Computed values

At the scalar-relativistic ωB97M-V level, an isolated neutral Y–I atom pair (lowest-energy state found, with respect to the isolated atoms) (remark: not checked against measurements) shows a two-body interaction energy at 1.4 Å separation of 61.38 eV, a two-body interaction energy at 1.5 Å separation of 43.35 eV, a two-body interaction energy at 1.6 Å separation of 29.71 eV, a two-body interaction energy at 1.8 Å separation of 12.40 eV, a two-body interaction energy at 2 Å separation of 3.594 eV and a two-body interaction energy at 2.2 Å separation of -0.830 eV. At the ωB97M-V//ωB97X-D3(BJ) level, the gas-phase dissociation CCl4⁻ (much stretched) → CCl3 + Cl⁻ (remark: not checked against measurements) shows a 0 K dissociation energy of 0.38 eV. At the r2SCAN level, InAu2Y2 (P4/mbm) (cell and coordinates from the r²SCAN meta-GGA) shows an average carrier speed at the Fermi level of 5.19 ×10⁵ m/s. At the HSE06 on r²SCAN geometries level, an O atom (bonded to 1 In and 2 Ga; to 1 In and 3 Ga without the defect; 3.46 Å from the defect) at an O vacancy (charge 0; the missing O was bonded to 3 In and 1 Zn; nearest metals In at 1.4 Å, In at 2.0 Å, In at 2.7 Å, Zn at 2.7 Å and Ga at 3.1 Å) in melt-quenched amorphous InGaZnO4 (quench rate 3 K/ps) (remark: such values missed their lab check; a learned potential made the glass; it may ionize in a larger cell) shows a ¹⁷O quadrupolar coupling constant C_Q of 5.18 MHz. At the HSE06-D3(BJ)//r²SCAN+rVV10 level, the reaction O-H* + HfCl4 → O-HfCl3* + HCl at a full inhibitor layer of butanoic acid (bound by nPrCOOH + OH* → C4H7O2* + H2O; 3.4 per nm²), less one molecule per cell, on amorphous SiO2 with 4.1 OH/nm² (1.45 nm² surface unit cell) (remark: not checked against measurements; one patch of a glass that a learned potential made; the slab has a lower form) shows a ΔE_rxn (separated reactants → adsorbed products) of -1.22 eV. At the optB88-vdW//rev-vdW-DF2 level, *CH2 + *O → *CH + *OH on Ir(211) (remark: the same calculation in rev-vdW-DF2 missed its lab check) shows an activation energy E_a (reference: reactants adsorbed separately) of 1.72 eV. At the rev-vdW-DF2 level, the reaction H2* + Br* → HBr* + H* on Si-terminated C54-TiSi2(111) (remark: this method missed its lab check; DFT didn't follow the whole path) shows an activation energy E_a (reference: reactants adsorbed separately) of 0.94 eV. At the r²SCAN+rVV10 level, the reaction Si-H* + MoCl5 → Si-MoCl4* + HCl at a full inhibitor layer of butylphosphonic acid (bound by BuPO3H2 + H* → PC4H10O3* + H2; 5.1 per nm²), less one molecule per cell, on Si(100)-(2×1), with one H on each dimer atom (1.18 nm² cell) (remark: not checked against measurements) shows a ΔE_rxn (separated reactants → adsorbed products) of 2.17 eV. According to PBEsol on r²SCAN geometries, Zn_i in Si-rich a-SiN:H with 13 at.% H (net charge 0, mean of the cells) (remark: not checked against measurements; the glass is a bond-switching model) has a barrier to diffuse 10 Å from its lowest-energy site of 2.05 eV. According to ωB97X-D3(BJ), gaseous PtBr2(CO)⁺ (doublet, cation of: dibromo(carbonyl)platinum) has a ZPVE of 0.280 eV, a minimum harmonic frequency ω_min of 61 cm-1 and a highest harmonic frequency of 2325 cm-1. According to r2SCAN, C incorporated on the O sublattice (C_O) in A-La2O3 (most stable geometry for each charge state) (remark: the supercell may bias an open shell's anisotropy; not checked against measurements) has a lowest principal elastic dipole moment at charge 0 (positive sign: defect expands the lattice) of 4.5 eV, a second-largest principal component of the elastic dipole tensor for charge state 0 (positive if the defect expands the lattice) of 4.8 eV and a highest principal component of the elastic dipole tensor, P_max (charge state 0, positive for expansion of the host) of 7.7 eV. At the binary-encounter-Bethe (BEB) theory on Hartree-Fock orbitals with an ωB97M-V threshold level, gaseous Ti(MeCp)Br3 (name: tribromo(methylcyclopentadienyl)titanium) (remark: not checked against measurements; Hartree-Fock's electronic state may differ from DFT's) shows a ⟨σ_ion v⟩ for Maxwellian electrons at kT_e = 2 eV of 8.3e-16 m³/s, a ⟨σ_ion v⟩ for Maxwellian electrons at kT_e = 3 eV of 6.5e-15 m³/s, a ⟨σ_ion v⟩ for Maxwellian electrons at kT_e = 5 eV of 4.1e-14 m³/s and a ⟨σ_ion v⟩ for Maxwellian electrons at kT_e = 10 eV of 2e-13 m³/s. According to r2SCAN, GaN (P63mc) with Si on 2.78% of the Ga sites (1.2×10²¹ cm⁻³) (periodic array of neutral dopants, at the undoped r2SCAN lattice, no spin-orbit coupling) (remark: not checked against measurements) has a Fermi level position with respect to the conduction band edge (E_F − E_c) of 1.323 eV. According to ωB97M-V//ωB97X-D3(BJ), the gas-phase dissociation ZnMe2(SMe2)⁺ → ZnMe(SMe2) + CH3⁺ (remark: not checked against measurements) has a 0 K dissociation energy of 5.18 eV. According to HISS, Pt incorporated on the Ga sublattice (Pt_Ga) in ZB GaAs (spin magnetic moments of 0 and 1 μB in charge states -1 and -2, respectively) (remark: the spin is unsure; a lower electronic state was found; the carrier changes its orbital on the way; such barriers missed their lab check, and real ones can be far lower) has a classical electron-capture energy barrier from the crossing of the configuration-coordinate curves, initial charge -1 of 0.09 eV and a Marcus electron-capture barrier, q = -1 of 0.03 eV. According to binary-encounter-Bethe (BEB) theory on Hartree-Fock orbitals with an ωB97M-V threshold, gaseous InCpMe2 (name: (cyclopentadienyl)dimethylindium) (remark: not checked against measurements) has a peak electron-impact total ionization cross section (TICS) of 21.4 Å² and an electron energy E_max at peak ionization cross section of 72 eV. At the PBEsol level, amorphous-phase CoSi2 (liquid-quenched) (remark: not fully relaxed; a learned potential made the glass) shows a mass density of 4.96 g/cm3 and a volume change from the Fm-3m crystal with as many atoms (uncertain by 0.5 points or more) of 2.6 %. According to r²SCAN+rVV10, In-doped wurtzite GaN with In on 16.7% of cation sites ((0001) film, 0% biaxial strain, one Ga40In8N48 SQS, single-domain) has a clamped-ion contribution to the piezoelectric constant e33 of -0.86 C/m², an internal-strain part of the piezoelectric stress constant e33 of 1.75 C/m² and a clamped-ion C33 of 433 GPa. According to r²SCAN+rVV10, B-doped wurtzite GaN with B on 8.33% of cation sites ((0001) thin film, -3% epitaxial strain, one Ga44B4N48 SQS supercell, lowest unconstrained path found for ferroelectric switching of 48 f.u.) has a volume per cation site (TS) of 21.16 Å3, a c/a ratio at the saddle point of 1.755 and a calculated band-gap energy (at the transition state) of 2.46 eV. According to PBEsol, RP Sr3Sn2O7 (stress-free, space group Cmc21, the ideal Ruddlesden-Popper cell's axes a ≤ b, single domain at 0 K and fixed strain) (remark: not checked against measurements) has a smallest principal component of the static permittivity tensor of 13.2, a principal static dielectric constant ε_2 (ε_1 ≤ ε_2 ≤ ε_3) of 15.5 and an ε_static (largest eigenvalue) of 20.0. According to ωB97M-V with measured sublimation enthalpies and rev-vdW-DF2's formation energy of the solid, the reaction 2 Ru(chd)(CO)3(g) + 3 SiH4(g) → Ru2Si3(s) + 2 C6H6(g) + 6 CO(g) + 8 H2(g) (chd: 1,3-cyclohexadiene) (remark: this method missed its lab check) has a Δ_rH(298 K) of -1.40 eV. At the optB88-vdW//rev-vdW-DF2 level, (CH3)3CNH2(ads) → CH3C(CH2)(CH3)NH2(ads) + H(ads) on Mo(110) at a PF3 precoverage of 3.6 nm⁻² (1.12 nm² surface supercell) (remark: the same calculation in rev-vdW-DF2 missed its lab check on clean surfaces' barriers) shows a reaction barrier measured from the adsorbed reactant of 0.70 eV and a transition-state energy relative to that on the clean surface, both referenced to the gas phase of -0.50 eV. According to ωB97M-V//PBE0-D3(BJ), the gas-phase reaction SbCl → Sb + Cl has a bond strength as the dissociation enthalpy at T = 298 K of 308.2 kJ/mol, a Gibbs energy change on reaction at 298 K and 1 bar of 280 kJ/mol, a Gibbs energy change on reaction at 500 K and 1 bar of 261 kJ/mol and a Gibbs energy change on reaction at 700 K and 1 bar of 242 kJ/mol. At the RPBE level, a Cu-vacancy complex (Cu_Ni–V_Ni) in fcc Ni (at the energy minimum of the migration path) (remark: a rival form or path lies close; this method missed its lab check) shows a P_min, lowest principal value of the elastic dipole tensor P_ij (P > 0 for expansion) of -3.4 eV, a median of the three elastic dipole tensor eigenvalues (positive when the crystal tends to expand) of -3.0 eV and a P_1 (elastic dipole principal values ordered P_1 ≥ P_2 ≥ P_3, positive for dilatation of the crystal) of -2.8 eV.